With r2SCAN, we obtain for the (010) surface of Ta2WMo2 (Fmmm) (4.6 Å film) a mean nearest-neighbor separation of 2.619 Å, a film thickness (nucleus to nucleus) of 2.333 Å and a closest atom–atom distance of 2.519 Å.